Simulation summary

formula; symmetry; system; theory; ionization potential (IP) [eV]
orthorhombic YWB4; No. 55; (211) surface plane, top layer YWB4, then YWB4, from the bulk band edges; HSE; 4.42